compound & space group & system & functional & remark & result & lab value \\
\hline
Se & Pm$\bar{3}$m & - & PBE+D3(BJ) & - & density of states within about 0.2 eV of the Fermi level 0.479 states/eV per atom; mean Fermi velocity 16.34 10⁵ m/s; energy relative to the P3121 structure 101.9 meV/atom & - \\
AlBN$_2$ & P$\bar{6}$m2 & at 6 GPa & DFT (LDA) & - & hole mass (harmonic mean over directions) 1.623 m_e & - \\
PbSi$_3$C$_2$Ge$_2$ & P3m1 & at 4 GPa & DFT (LDA) & - & volume 15.1 Å³/atom & - \\
Sn$_2$BiNaO$_6$ & C2/m & - & DFT-PBE & - & theoretical band gap 1.89 eV & - \\
LaSb$_5$O$_{12}$ & R$\bar{3}$m & +1.2% biaxial strain in the (0001) plane & revPBE & - & mean electron effective mass 1.17 m_e & - \\
AlPtCoTi & P4mm & - & SevenNet-l3i5 (machine-learned potential) & - & lowest optical phonon at the zone centre (negative if imaginary) 94.06 cm⁻¹ & - \\
SiZr3O8 & Pmm2 & - & DFT (LDA) & - & formation energy -3.48 eV/atom & - \\
TaC & F-43m & - & WC & - & density of states within about 0.2 eV of the Fermi level 0.365 states/eV per atom; mean Fermi velocity 6.870 10⁵ m/s; shear modulus (Hill average) 82.06 GPa; Young's modulus (Hill average) 220.6 GPa; elastic constant C11 335.7 GPa; elastic constant C12 185.9 GPa & TaC (Fm-3m): shear modulus 221 GPa, Young's modulus 560 GPa \\
SnSiC$_2$ & P6$_3$mc & -0.5% uniaxial strain along [0001] & B3LYP & - & theoretical band gap 2.55 eV & - \\
MgCdF4 & Cmmm & -0.5% biaxial strain in the (001) plane & DFT-PBEsol & - & longest distance from Cd to its first shell of neighbours 2.223 Å; strain normal to the (001) plane 0.464 % & - \\
SnSrSi$_2$ & P4/mmm & at 0.5 GPa & DFT-PBE & doubtful & density of states within about 0.2 eV of the Fermi level 0.531 states/eV per atom; mean Fermi velocity 5.439 10⁵ m/s & - \\
In$_5$Cl$_9$ & R$\bar{3}$c & -2.4% biaxial strain in the (0001) plane & DFT-PBEsol & doubtful: the k-points may have missed a band edge, or a crossing of bands & theoretical band gap 2.65 eV & - \\
GaAlB$_2$N$_4$ & Amm2 & +2% uniaxial strain along [001], other dimensions held & PW91 & - & mean electron effective mass 0.49 m_e & - \\
Zr$_2$PbCaO$_6$ & P4/mmm & - & SevenNet-0 (machine-learned potential) & - & formation energy -2.76 eV/atom & - \\
Ge$_3$N$_4$ & I$\bar{4}$3d & - & DFT (LDA) & - & lattice constant a 6.785 Å; density 5.825 g/cm³; mean distance to the nearest neighbour 1.843 Å; shortest distance from Ge to another atom 1.843 Å & Ge3N4 (phase not stated): density 5.25 g/cm³ (300 K) \\
Pt$_2$IrPd$_3$Ge$_3$ & Pm & +3% biaxial strain in the (010) plane, other dimensions held & r²SCAN+rVV10 & - & density of states within about 0.2 eV of the Fermi level 0.310 states/eV per atom & - \\
Sn$_2$GeSiO$_8$ & P2/m & - & revPBE+D3(BJ) & - & theoretical smallest direct gap 1.104 eV & - \\
VNa$_3$O$_4$ & I$\bar{4}$2m & +1.6% biaxial strain in the (001) plane & DFT-PBE & - & volume 15.5 Å³/atom & - \\
cubic BaTiO3 & Pm-3m & - & SevenNet-l3i5 (machine-learned potential) & - & lowest optical phonon at the zone centre (negative if imaginary) -236.0 cm⁻¹ & - \\
Pt$_4$MoTi & F$\bar{4}$3m & - & DFT-PBEsol & - & density 16.03 g/cm³; mean distance to the nearest neighbour 2.712 Å; lattice constant a 7.261 Å; mean distance from the Pt site to its 6 nearest neighbours 2.567 Å & - \\
InB2P3 & Cmcm & - & DFT (LDA) & - & volume 18.2 Å³/atom & - \\
InAl2Sb3 & P3m1 & - & SevenNet-l3i5 (machine-learned potential) & without LO-TO splitting & highest zone-center phonon frequency 269 cm-1 & - \\
gamma′-Co$_3$Ta & - & -1.5% biaxial strain in the (111) plane & EAM (force field) & - & energy relative to the unstrained cell 7.495 meV/atom; mean in-plane stress, positive in tension -6.684 GPa & - \\
Pb$_2$BiLiO$_6$ & R3 & -0.5% biaxial strain in the (0001) plane & DFT-PBEsol & - & theoretical smallest direct gap 1.199 eV & - \\
CdCrSTe & P3m1 & +1% uniaxial strain along [1-100], other dimensions held & DFT-PBEsol & - & net magnetic moment 0.87 μB/atom & - \\
MgZnO2 & Pmc21 & - & DFT-PBEsol & - & elastic Debye temperature 465.0 K & - \\
Zn$_2$CdTe$_3$ & P3m1 & - & DFT-PBEsol & - & hole mass (harmonic mean over directions) 0.182 m_e & - \\
Na2Cd3S4 & P-43m & - & DFT-PBEsol & - & mean electron effective mass 0.17 m_e & - \\
Al$_4$As$_3$Sb & Cm & - & GFN1-xTB (tight binding) & - & lowest optical phonon at the zone centre (negative if imaginary) -28.69 cm⁻¹ & - \\
CoB & Cmcm & +2.4% uniaxial strain along [100] & rev-vdW-DF2 & - & lowest optical phonon at the zone centre (negative if imaginary) 178.3 cm⁻¹ & - \\
CrOCl & - & 2D sheet & DFT (LDA) & - & ionization energy 5.46 eV & - \\
WMoS4 & - & sheet, -0.75% biaxial strain in its plane & DFT-PBE & - & mean distance to the nearest neighbour 2.409 Å; height between the outermost atoms 3.152 Å; shortest distance from Mo to its first shell of neighbours 2.410 Å; longest distance from Mo to its first shell of neighbours 2.416 Å & - \\